First-principles data

Formula & Space group & Method & Calculated band gap Eg [eV] \\
\hline
LaHSe & P63/mmc, No. 194 & HSE06 & 2.93 \\
Cu2Li2NaS3 & R-3m, No. 166 & r²SCAN+rVV10 & 0.00 \\